Computed values

DFT (r2SCAN) predicts that a (100)-oriented MgIn₂Ga₂ surface in P4/mbm, no. 127 (t_film = 7.2 Å) has a surface formation energy of 0.59 J/m^2.